Simulation summary

According to DFT-r2SCAN, Rh substituting for Ge (site 1 of 2) in Pt2Ge (P31m) (1 in 9) has an a-axis length of 6.836 Å, a c lattice constant of 3.467 Å, a doped-site bond distance d_avg, averaged over the 9 nearest neighbours of 2.663 Å and an atomic volume change ΔΩ/Ω_0 of 0.735 %.
At the DFT-HSE06 level, a neutral Li interstitial in Ge3Si13 (Pmm2) (32-atom cell) shows a calculated largest energy gap near the Fermi level of 0.906 eV and a calculated energy gap between occupied and unoccupied states of 0.000 eV.